Si (space group Fd-3m), interstitial manganese atom at a 90° Shockley partial dislocation, Burgers vector 1/6⟨112⟩, line along ⟨110⟩, glide plane (111), core structure: glide set, with the single-period reconstruction, one defect per 15.4 Å of line by HSE06 on r²SCAN geometries (remark: the same calculation in r2SCAN missed its lab check; the clean core has a lower form, which was corrected for) => binding energy to the dislocation (positive = attractive) at a Fermi level 0.1 eV above the VBM 0.20 eV, binding energy to the dislocation (positive = attractive) at a Fermi level 0.98 eV above the VBM 0.72 eV